At the optB88-vdW//r2SCAN+rVV10 level, a full inhibitor layer of butanoic acid (bound by nPrCOOH + OH* → C4H7O2* + H2O) on amorphous Al2O3 with 7.2 OH per nm² (1.11 nm² cell, 4.5 molecules per nm²) (remark: r2SCAN+rVV10 missed its lab check on layers' densities and losses; one patch of a glass that a learned potential made; the slab has a lower form) shows a reaction energy per molecule, averaged over the layer of -0.66 eV and a re-adsorption reaction energy of the least strongly bound molecule of -0.71 eV.

According to r2SCAN+rVV10, a full inhibitor layer of trimethoxy(propyl)silane (bound by Si(nPr)(OMe)3 + H* → SiC5H13O2* + CH4O) on a-HfO2 with a surface OH coverage of 6.7 per nm² (surface cell area 1.19 nm², 2.5 molecules nm⁻²) (remark: this method missed its lab check on layers' densities and losses; one patch of a glass that a learned potential made) has a reaction energy per molecule, averaged over the layer of -0.87 eV and a re-adsorption reaction energy of the least strongly bound molecule of -0.51 eV.

At the rev-vdW-DF2//r2SCAN+rVV10 level, a full inhibitor layer of trimethoxy(phenyl)silane (bound by SiPh(OMe)3 + H* → SiC8H11O2* + CH4O) on amorphous Si3N4 with 4.3×10¹⁴ cm⁻² NH2 and 4.3×10¹⁴ cm⁻² NH (surface cell area 1.16 nm², 1.7 molecules nm⁻²) (remark: r2SCAN+rVV10 missed its lab check on layers' densities and losses; one patch of a glass that a learned potential made; the slab has a lower form; this layer may not form) shows a reaction energy per molecule, averaged over the layer of -0.35 eV and a re-adsorption reaction energy of the least strongly bound molecule of -0.29 eV.

According to r2SCAN+rVV10, a full inhibitor layer of CF3C2H4SH (bound by CF3C2H4SH → C3H4SF3* + ½ H2) on bare ruthenium(0001) (surface cell area 1.57 nm², 5.7 molecules nm⁻²) (remark: this method missed its lab check on layers' densities and losses) has a reaction energy per molecule, averaged over the layer of -2.35 eV and a re-adsorption reaction energy of the least strongly bound molecule of -1.95 eV.